Cu2V2Se3S3 (Pm), +0.75% uniaxial strain along [001] by r2SCAN+D3(BJ) → theoretical band gap Eg 0.00 eV